Simulation summary

SnPS3 [P21/c]
functional: GGA-PBE
lattice constant a: 6.626 Å
lattice constant b: 7.705 Å
lattice constant c: 11.44 Å
density: 3.364 g/cm³
mean distance to the nearest neighbour: 2.186 Å
β of the conventional cell: 123.8 °
expt.: SnPS3 (Pc): density 3.54 g/cm³ (298 K)

zeta′-SnAu5, under biaxial strain of +1.5% in the (0001) plane
functional: r²SCAN
calculated band gap: 0.0 eV
expt.: unstrained SnAu5 (R32): band gap 0 eV (a metal, no gap)

AlInPAs [Pmm2, no. 25], -2% [100] uniaxial strain
functional: GGA-PBEsol
longest distance from As to its first shell of neighbours: 2.592 Å
mean transverse strain: 0.550 %

ordered GaP0.5Sb0.5 [P4/mmm, no. 123]
functional: r²SCAN
density: 5.927 g/cm³
mean distance to the nearest neighbour: 2.722 Å
lattice constant a: 3.878 Å
lattice constant c: 5.444 Å
mean distance from the Ga site to its 6 nearest neighbours: 2.735 Å